Relaxed structures from a DFT study of N on As's site at the Ga core of the 30° Shockley partial in GaAs (F-43m)

They can include metastable forms and reference structures, such as a clean host or a free molecule. Learned potentials proposed many of the starting structures, and made any amorphous part.

The defect in the dipole's cell (As287Ga288N), relaxed in r2SCAN:
576
Lattice="21.4436 -19.6645 0.9696 20.3312 19.6645 -0.8532 0 0 16.0337" pbc="T T T"
As 12.491 9.426 -0.36
Ga 28.725 10.219 -0.287
As 17.198 6.136 -0.183
Ga 26.464 6.926 -0.204
As 19.491 9.395 -0.164
As 26.43 9.378 -0.21
Ga 14.83 10.224 -0.233
Ga 21.809 10.205 -0.158
As 14.854 12.684 -0.207
Ga 24.118 13.472 -0.151
As 21.919 2.849 -0.067
Ga 17.265 3.685 -0.116
Ga 24.225 3.665 -0.085
As 24.156 6.117 -0.149
Ga 19.52 6.942 -0.15
As 21.807 12.66 -0.123
Ga 17.187 13.491 -0.134
As 24.139 15.928 -0.077
Ga 22.036 0.398 0.049
As 17.247 15.946 -0.047
Ga 19.579 16.776 -0.021
As 12.972 -0.454 0.143
As 26.807 -0.409 0.096
Ga 15.218 0.418 0.055
Ga 26.849 -2.851 0.242
Ga 12.989 -2.917 0.288
Ga 29.197 0.305 0.291
As 31.606 -3.466 0.427
Ga 10.732 -6.307 0.47
Ga 31.591 -5.985 0.527
As 10.759 -3.897 0.476
As 8.394 -7.011 0.595
Ga 6.101 -2.903 0.719
Ga 33.997 -2.786 0.853
As 6.139 -0.427 0.859
Ga 3.899 0.443 0.966
As 41.211 -0.424 1.1
Ga 38.917 0.409 1.16
As 4.219 2.886 1.204
As 34.017 -0.352 1.264
Ga 6.581 3.692 1.267
As 6.637 6.151 1.369
Ga 34.451 3.691 1.503
As 34.505 6.147 1.534
Ga 8.982 6.941 1.556
Ga 11.324 10.28 1.615
As 11.429 2.814 1.684
As 32.15 2.884 1.663
As 13.689 6.141 1.721
Ga 29.909 6.991 1.671
As 29.893 9.431 1.694
As 9.584 -0.621 1.764
Ga 13.744 3.683 1.799
Ga 27.694 3.672 1.841
As 27.626 6.126 1.792
Ga 16.02 6.951 1.806
As 16.001 9.408 1.784
As 22.965 9.386 1.843
Ga 18.328 10.215 1.838
Ga 25.276 10.192 1.806
As 25.266 12.645 1.835
As 25.393 2.846 1.915
As 18.437 2.858 1.913
Ga 20.75 3.67 1.924
As 20.683 6.122 1.864
Ga 22.997 6.933 1.855
As 18.34 12.671 1.873
Ga 20.661 13.486 1.892
N 30.037 -0.377 2.036
Ga 25.518 0.388 2.018
As 20.709 15.942 1.975
Ga 23.025 16.772 1.957
As 16.283 -0.413 2.116
As 23.219 -0.424 2.054
Ga 11.767 0.399 2.076
Ga 18.584 0.41 2.072
As 18.73 -16.79 2.208
Ga 21.042 -15.954 2.175
As 21.041 -3.688 2.192
Ga 16.411 -2.866 2.218
Ga 23.353 -2.873 2.193
Ga 30.296 -2.401 2.228
As 21.11 -13.497 2.251
Ga 16.479 -12.692 2.31
Ga 23.432 -12.671 2.261
As 16.494 -10.236 2.334
As 23.463 -10.21 2.29
Ga 18.804 -9.414 2.29
Ga 25.791 -9.38 2.333
As 18.786 -6.959 2.274
As 25.8 -6.912 2.308
Ga 21.099 -6.141 2.258
As 14.118 -3.704 2.308
As 28.086 -3.578 2.277
Ga 14.157 -6.159 2.352
Ga 28.138 -6.064 2.377
Ga 9.558 -3.011 2.408
Ga 31.855 0.497 2.383
As 30.449 -10.244 2.483
Ga 11.878 -9.445 2.466
As 11.863 -7.001 2.495
As 32.787 -6.902 2.53
Ga 7.236 -6.205 2.615
As 7.252 -3.759 2.669
Ga 7.493 0.416 2.746
Ga 35.133 -6.132 2.751
As 35.178 -3.678 2.839
Ga 37.532 -2.884 2.931
As 2.827 -0.426 2.975
Ga 0.541 0.42 3.034
As 37.724 -0.425 3.127
Ga 35.425 0.38 3.203
As 7.796 2.831 3.259
As 35.61 2.855 3.457
Ga 10.17 3.594 3.609
As 10.164 6.081 3.593
Ga 33.377 6.976 3.555
As 12.491 9.424 3.646
Ga 29.048 0.27 3.721
Ga 31.082 3.825 3.653
As 31.053 6.241 3.67
Ga 12.492 6.946 3.699
Ga 28.74 10.216 3.72
As 28.869 2.782 3.79
As 14.929 2.859 3.848
As 17.192 6.129 3.827
Ga 26.473 6.932 3.804
As 19.492 9.394 3.845
As 26.437 9.386 3.8
Ga 14.826 10.231 3.775
As 14.842 12.694 3.802
As 21.923 2.851 3.937
Ga 17.257 3.674 3.898
Ga 24.227 3.664 3.906
As 24.164 6.118 3.856
Ga 19.516 6.939 3.861
Ga 21.811 10.207 3.852
As 21.818 12.665 3.884
Ga 17.176 13.495 3.878
Ga 24.133 13.481 3.857
As 24.182 15.942 3.929
As 26.704 -0.423 4.013
As 17.228 15.951 3.967
Ga 19.556 16.777 3.99
As 19.774 -0.418 4.069
Ga 15.062 0.414 4.09
Ga 22.07 0.401 4.05
As 22.183 -16.782 4.172
Ga 17.573 -15.965 4.225
Ga 24.512 -15.949 4.184
As 17.578 -3.69 4.219
As 24.53 -3.69 4.221
Ga 19.88 -2.87 4.187
As 12.736 -0.433 4.2
As 17.635 -13.507 4.296
As 24.586 -13.492 4.268
Ga 19.946 -12.683 4.262
Ga 26.918 -12.674 4.331
As 19.965 -10.227 4.291
Ga 15.347 -9.418 4.349
Ga 22.282 -9.408 4.289
As 15.328 -6.968 4.34
As 22.269 -6.954 4.27
Ga 17.631 -6.143 4.28
Ga 24.591 -6.14 4.294
As 31.626 -3.476 4.321
Ga 12.942 -2.884 4.301
Ga 26.842 -2.86 4.251
As 13.049 -10.251 4.435
As 26.956 -10.209 4.35
As 29.306 -6.902 4.406
Ga 29.288 -9.383 4.456
Ga 10.673 -6.145 4.487
Ga 31.619 -5.983 4.466
As 10.639 -3.664 4.5
As 8.386 -6.999 4.604
Ga 6.17 -2.904 4.722
Ga 34.006 -2.827 4.843
As 6.414 -0.438 4.817
Ga 4.086 0.417 4.937
Ga 32.173 0.601 4.868
As 41.125 -0.421 5.118
As 34.333 -0.412 5.249
Ga 38.827 0.415 5.183
As 4.248 2.875 5.201
Ga 6.596 3.682 5.26
As 6.647 6.146 5.364
Ga 34.496 3.739 5.478
As 34.528 6.182 5.541
As 32.214 2.946 5.607
Ga 8.986 6.944 5.555
Ga 11.322 10.29 5.613
As 11.387 2.791 5.715
As 13.677 6.124 5.734
Ga 29.911 6.981 5.704
As 29.893 9.422 5.711
Ga 27.7 3.614 5.804
Ga 13.725 3.658 5.817
As 27.636 6.086 5.783
Ga 16.011 6.942 5.815
As 15.997 9.401 5.789
Ga 18.326 10.211 5.845
Ga 25.275 10.187 5.815
As 30.169 -0.391 5.901
As 25.389 2.846 5.914
As 18.444 2.858 5.92
Ga 20.757 3.669 5.931
As 20.686 6.121 5.871
Ga 23 6.928 5.86
As 22.964 9.382 5.852
As 25.26 12.639 5.85
As 18.341 12.668 5.876
Ga 20.662 13.486 5.895
Ga 18.602 0.409 6.047
Ga 25.544 0.4 6.025
As 20.714 15.943 5.971
Ga 23.031 16.778 5.95
As 16.308 -0.418 6.065
As 23.237 -0.422 6.064
As 18.706 -16.788 6.217
Ga 21.025 -15.957 6.185
As 21.044 -3.685 6.206
Ga 16.412 -2.872 6.212
Ga 23.356 -2.872 6.206
As 21.097 -13.501 6.259
Ga 16.498 -12.673 6.317
Ga 23.418 -12.676 6.27
As 16.502 -10.222 6.346
As 23.449 -10.221 6.297
Ga 18.81 -9.406 6.301
Ga 25.775 -9.405 6.343
As 18.789 -6.953 6.287
As 25.774 -6.948 6.314
Ga 14.162 -6.165 6.346
Ga 21.102 -6.139 6.269
As 14.12 -3.71 6.286
As 28.075 -3.659 6.284
Ga 30.412 -2.799 6.308
Ga 11.629 0.388 6.274
Ga 11.877 -9.454 6.439
As 11.866 -7.01 6.436
Ga 28.099 -6.115 6.384
As 30.45 -10.242 6.486
As 32.777 -6.89 6.523
Ga 7.23 -6.218 6.634
Ga 9.524 -3.009 6.626
As 7.226 -3.776 6.715
Ga 35.122 -6.13 6.77
As 35.164 -3.672 6.864
Ga 37.516 -2.872 6.95
As 2.86 -0.417 6.91
Ga 7.35 0.436 6.947
Ga 0.565 0.42 6.983
As 37.677 -0.412 7.191
As 9.518 -0.614 7.256
Ga 35.378 0.454 7.318
As 7.757 2.857 7.288
As 35.59 2.906 7.479
Ga 10.148 3.612 7.63
As 10.153 6.093 7.604
Ga 33.372 6.986 7.566
As 12.487 9.428 7.649
Ga 31.093 3.697 7.666
As 31.076 6.156 7.673
Ga 12.486 6.951 7.705
Ga 28.729 10.21 7.727
As 28.821 2.859 7.844
As 17.198 6.136 7.836
Ga 26.477 6.902 7.801
As 26.437 9.361 7.802
Ga 14.826 10.225 7.78
As 14.85 12.686 7.804
Ga 28.983 0.416 7.915
As 21.927 2.846 7.947
As 14.951 2.86 7.856
Ga 17.268 3.685 7.903
Ga 24.234 3.659 7.921
As 24.163 6.111 7.864
Ga 19.521 6.941 7.869
As 19.49 9.395 7.854
Ga 21.809 10.204 7.861
As 21.806 12.659 7.894
Ga 17.183 13.492 7.881
Ga 24.118 13.47 7.868
As 24.137 15.927 7.941
As 26.693 -0.423 8.046
As 17.245 15.948 7.963
Ga 19.577 16.778 7.993
As 19.749 -0.414 8.082
Ga 15.221 0.419 8.076
Ga 22.061 0.395 8.059
As 22.187 -16.785 8.169
Ga 17.571 -15.959 8.243
Ga 24.517 -15.955 8.181
As 17.565 -3.683 8.229
As 24.542 -3.689 8.227
Ga 19.871 -2.866 8.197
As 12.974 -0.454 8.162
As 17.635 -13.502 8.309
As 24.585 -13.5 8.267
Ga 19.946 -12.683 8.274
Ga 26.919 -12.692 8.333
As 19.967 -10.227 8.301
Ga 22.283 -9.41 8.299
As 22.271 -6.955 8.279
Ga 17.621 -6.138 8.29
Ga 24.591 -6.142 8.302
Ga 12.989 -2.917 8.306
Ga 26.863 -2.87 8.253
As 13.029 -10.227 8.445
As 26.95 -10.228 8.357
Ga 15.338 -9.414 8.359
As 15.314 -6.961 8.352
As 29.292 -6.931 8.416
As 31.64 -3.579 8.41
Ga 29.282 -9.403 8.466
Ga 10.732 -6.31 8.486
Ga 31.621 -6.058 8.509
As 10.759 -3.899 8.493
As 8.396 -7.018 8.611
Ga 6.099 -2.903 8.736
Ga 33.998 -2.803 8.872
As 6.135 -0.427 8.875
Ga 3.894 0.442 8.981
As 41.211 -0.423 9.109
Ga 38.919 0.413 9.166
As 4.216 2.885 9.22
As 34.149 -0.362 9.293
Ga 6.578 3.69 9.284
As 6.635 6.148 9.386
Ga 34.485 3.746 9.525
As 34.526 6.187 9.553
Ga 8.979 6.938 9.573
Ga 11.325 10.266 9.634
As 11.427 2.816 9.7
As 32.191 2.982 9.698
As 13.685 6.147 9.74
Ga 29.918 6.98 9.686
As 29.897 9.422 9.708
As 9.582 -0.621 9.782
Ga 13.742 3.687 9.816
As 27.634 6.116 9.811
Ga 16.017 6.953 9.823
As 15.997 9.409 9.8
Ga 25.283 10.178 9.82
As 25.393 2.847 9.936
As 18.445 2.858 9.931
Ga 20.761 3.666 9.942
Ga 27.691 3.66 9.876
As 20.69 6.119 9.881
Ga 23.005 6.927 9.872
As 22.968 9.38 9.859
Ga 18.325 10.216 9.855
As 25.269 12.636 9.85
As 18.336 12.673 9.889
Ga 20.658 13.487 9.909
As 30.031 -0.405 10.009
Ga 25.536 0.397 10.049
As 20.705 15.943 9.991
Ga 23.023 16.772 9.974
As 16.296 -0.41 10.134
As 23.235 -0.423 10.078
Ga 11.766 0.4 10.093
Ga 18.602 0.409 10.091
As 18.723 -16.789 10.222
Ga 21.036 -15.959 10.19
As 21.047 -3.685 10.209
Ga 16.413 -2.865 10.235
Ga 23.362 -2.874 10.212
As 21.104 -13.503 10.267
Ga 16.497 -12.671 10.329
Ga 23.423 -12.684 10.278
As 23.448 -10.228 10.306
Ga 18.811 -9.405 10.308
Ga 25.772 -9.413 10.349
As 18.79 -6.952 10.291
As 25.766 -6.957 10.323
Ga 21.102 -6.138 10.275
As 14.12 -3.703 10.324
As 28.051 -3.68 10.303
Ga 30.369 -2.816 10.336
As 16.502 -10.22 10.352
Ga 14.159 -6.158 10.369
Ga 28.091 -6.134 10.393
Ga 9.557 -3.012 10.424
Ga 32.163 0.645 10.422
As 30.447 -10.251 10.5
Ga 11.879 -9.446 10.483
As 11.865 -7.002 10.512
As 32.789 -6.925 10.552
Ga 7.237 -6.209 10.63
As 7.252 -3.762 10.685
Ga 35.132 -6.146 10.77
Ga 7.49 0.416 10.763
As 35.187 -3.69 10.854
Ga 37.542 -2.889 10.95
As 2.823 -0.425 10.992
Ga 0.535 0.419 11.051
As 37.785 -0.436 11.158
Ga 35.505 0.37 11.249
As 7.795 2.831 11.277
As 35.615 2.856 11.478
Ga 10.169 3.595 11.626
As 10.162 6.082 11.612
Ga 33.383 6.987 11.58
Ga 31.093 3.843 11.715
As 31.056 6.256 11.699
Ga 12.488 6.951 11.722
As 12.485 9.431 11.676
Ga 28.742 10.212 11.734
As 17.193 6.129 11.842
Ga 26.482 6.917 11.832
As 26.442 9.375 11.82
Ga 14.824 10.228 11.794
As 14.84 12.689 11.823
As 14.93 2.861 11.863
As 28.854 2.854 11.879
Ga 17.259 3.674 11.913
Ga 24.237 3.661 11.938
As 24.17 6.115 11.878
Ga 19.517 6.938 11.875
As 19.492 9.394 11.859
Ga 21.812 10.206 11.866
As 21.818 12.664 11.899
Ga 17.175 13.492 11.898
Ga 24.134 13.479 11.87
As 24.181 15.941 11.944
As 21.933 2.849 11.961
As 17.228 15.947 11.99
Ga 19.557 16.775 12.011
As 19.793 -0.415 12.094
As 26.657 -0.426 12.102
Ga 15.064 0.415 12.103
Ga 22.098 0.4 12.085
Ga 28.942 0.387 12.089
As 22.178 -16.784 12.189
Ga 17.575 -15.964 12.247
Ga 24.508 -15.952 12.201
As 17.582 -3.687 12.236
As 24.536 -3.691 12.24
Ga 19.885 -2.867 12.205
As 12.738 -0.433 12.215
As 17.639 -13.505 12.315
As 24.581 -13.497 12.286
Ga 19.948 -12.684 12.281
Ga 26.914 -12.682 12.349
As 19.965 -10.226 12.309
Ga 22.281 -9.41 12.307
As 22.266 -6.955 12.288
Ga 17.634 -6.14 12.298
Ga 24.586 -6.143 12.312
Ga 12.942 -2.883 12.317
Ga 26.857 -2.871 12.279
As 26.949 -10.22 12.368
Ga 15.351 -9.412 12.369
As 15.331 -6.963 12.358
As 29.296 -6.927 12.425
As 31.655 -3.575 12.408
As 13.053 -10.243 12.456
Ga 29.282 -9.398 12.477
Ga 10.673 -6.146 12.504
Ga 31.624 -6.053 12.518
As 10.639 -3.665 12.517
As 8.387 -7.002 12.619
Ga 6.169 -2.905 12.737
As 6.411 -0.438 12.834
Ga 34.036 -2.846 12.864
Ga 32.251 0.634 12.916
Ga 4.083 0.417 12.955
As 41.138 -0.424 13.148
Ga 38.845 0.413 13.223
As 4.247 2.875 13.219
As 34.386 -0.437 13.279
Ga 6.595 3.682 13.278
As 6.646 6.146 13.384
Ga 34.508 3.746 13.506
As 34.537 6.188 13.563
Ga 8.986 6.943 13.577
As 11.387 2.791 13.732
As 32.228 2.972 13.667
Ga 29.905 6.994 13.73
As 29.892 9.433 13.732
Ga 11.317 10.297 13.654
Ga 13.725 3.658 13.833
As 13.677 6.124 13.752
As 27.634 6.095 13.838
Ga 16.012 6.941 13.831
As 15.998 9.4 13.807
Ga 25.275 10.188 13.829
As 18.444 2.859 13.935
Ga 27.703 3.622 13.896
Ga 20.757 3.67 13.948
As 20.686 6.122 13.887
Ga 23 6.93 13.878
As 22.964 9.382 13.867
Ga 18.327 10.209 13.861
As 25.261 12.64 13.864
As 18.343 12.666 13.894
Ga 20.664 13.485 13.911
As 25.393 2.847 13.957
As 20.716 15.941 13.989
Ga 23.032 16.777 13.967
As 16.308 -0.418 14.079
As 23.253 -0.418 14.123
As 30.275 -0.334 14.119
Ga 18.601 0.409 14.061
Ga 25.568 0.402 14.117
As 18.71 -16.789 14.239
Ga 21.027 -15.957 14.205
As 21.045 -3.683 14.224
Ga 16.413 -2.871 14.228
Ga 23.357 -2.869 14.223
As 21.099 -13.501 14.279
Ga 16.504 -12.668 14.336
Ga 23.419 -12.675 14.289
As 23.45 -10.219 14.315
Ga 18.814 -9.403 14.32
As 18.791 -6.95 14.306
As 25.776 -6.943 14.331
Ga 21.104 -6.136 14.288
As 14.121 -3.709 14.302
As 28.081 -3.649 14.314
Ga 30.414 -2.768 14.332
Ga 11.629 0.388 14.289
As 16.506 -10.218 14.365
Ga 25.776 -9.401 14.36
Ga 14.162 -6.163 14.363
Ga 28.101 -6.106 14.397
As 30.449 -10.242 14.509
Ga 11.878 -9.45 14.459
As 11.867 -7.007 14.454
As 32.768 -6.878 14.589
Ga 7.231 -6.218 14.648
Ga 9.524 -3.009 14.641
As 7.226 -3.776 14.73
Ga 35.124 -6.137 14.795
As 35.167 -3.684 14.893
As 2.864 -0.418 14.931
Ga 37.519 -2.876 14.975
Ga 0.572 0.42 15.009
Ga 7.35 0.436 14.964
As 37.677 -0.417 15.227
As 9.517 -0.614 15.271
As 7.758 2.857 15.305
Ga 35.364 0.428 15.36
As 35.593 2.884 15.5
Ga 10.148 3.611 15.648
As 10.155 6.092 15.622
Ga 33.371 6.984 15.586
Ga 31.079 3.724 15.707
As 31.07 6.173 15.698
Ga 12.487 6.949 15.725
As 28.853 2.781 15.919
As 14.95 2.858 15.87
As 19.732 -0.415 16.1
As 22.191 -16.783 16.189
Ga 24.52 -15.952 16.199
As 17.562 -3.685 16.246
As 24.537 -3.682 16.243
Ga 19.868 -2.867 16.213
Ga 17.572 -15.966 16.266
As 17.634 -13.508 16.328
As 24.589 -13.494 16.285
Ga 19.946 -12.683 16.293
As 19.969 -10.227 16.319
Ga 22.286 -9.406 16.318
As 22.276 -6.951 16.298
Ga 17.62 -6.14 16.307
Ga 24.598 -6.133 16.321
Ga 26.922 -12.684 16.352
As 26.954 -10.217 16.375
Ga 15.337 -9.415 16.378
As 15.313 -6.962 16.369
As 29.292 -6.911 16.432
As 13.029 -10.229 16.464
Ga 29.285 -9.391 16.487
